DFT results

Crystal & Case & Functional & Remark & Log10 of the net rate per site in s⁻¹, ignoring competing reactions (150 °C) & Log10 of the net rate per site in s⁻¹, ignoring competing reactions (250 °C) & Log10 of the net rate per site in s⁻¹, ignoring competing reactions (350 °C) \\
\hline
a-SiO$_2$ (4.1 OH/nm²) & reaction [C2H3O2]* + Ru(dmbd)(CO)3 → [C2H3O2]Ru(dmbd)(CO)2* + CO (Ru(dmbd)(CO)3 = tricarbonyl(2,3-dimethylbutadiene)ruthenium) at a full inhibitor layer of acetic acid (bound by AcOH + OH* → C2H3O2* + H2O; 3.4 per nm²), less one molecule per cell,, surface cell area 1.45 nm², p = 10 Pa & transition-state theory on HSE06-D3(BJ)//r2SCAN+rVV10 & not checked against measurements; an unconfirmed saddle; one patch of a glass that a learned potential made; the slab has a lower form; with estimated vibrations & -14.8 & -12.1 & -10.3 \\